Calculated properties

With r2SCAN+rVV10, we obtain for orthorhombic Br8 Na1 Sc3 [Cmc21] a magnetic moment of 0.00 μB per atom.

With r2SCAN, we obtain for tetragonal Ba2 Cu1 F6 [I4/mmm] a magnetic moment of 0.00 μB per atom.

Calculations on monoclinic Cr1 S6 Tl3 Y2 [C2/m] with r2SCAN yield a magnetic moment of 0.00 μB per atom.

With r2SCAN, we obtain for tetragonal B2 Ce3 Ir2 N3 [I4/mmm] a magnetic moment of 0.25 μB per atom.

With r2SCAN, we obtain for cubic Mn1 Ni7 [Fm-3m] a magnetic moment of 1.07 μB per atom.

With r2SCAN+U, we obtain for monoclinic sodium hexafluorovanadate(III) a magnetic moment of 0.20 μB per atom.

With r2SCAN+rVV10, we obtain for rhombohedral Cr1 Ge1 S3 [R-3] a magnetic moment of 0.00 μB per atom.

With r2SCAN+rVV10, we obtain for Rb3LaU2S6 [C2/m] a magnetic moment of 0.50 μB per atom.

With r2SCAN, we obtain for tetragonal Co4 Zn5 [I4/mmm] a magnetic moment of 0.71 μB per atom.

Calculations on monoclinic Bi2 Mo1 Np1 O8 [C2/m] with r2SCAN+U yield a magnetic moment of 0.25 μB per atom.

With r2SCAN, we obtain for tetragonal Fe2 Nb1 Pd9 [P4/mmm] a magnetic moment of 0.00 μB per atom.

Calculations on cubic triiron silicide [Pm-3m] with r2SCAN yield a magnetic moment of 1.89 μB per atom. Measurements on Fe3Si (D0_3, Fm-3m) find a saturation moment per atom of 1.15 μB (polycrystal, 300 K, MPMS magnetometry).

Calculations on TlCdFe2Br8 [P1] with r2SCAN+U+rVV10 yield a magnetic moment of 0.00 μB per atom.

With r2SCAN+rVV10, we obtain for RbAgNpBr6 [P-31c] a magnetic moment of 0.33 μB per atom.

With r2SCAN, we obtain for triclinic Li7 O6 Os1 [P1] a magnetic moment of 0.00 μB per atom.

With r2SCAN+rVV10, we obtain for monoclinic Br2 Cl4 K2 Pu1 [C2/m] a magnetic moment of 0.44 μB per atom.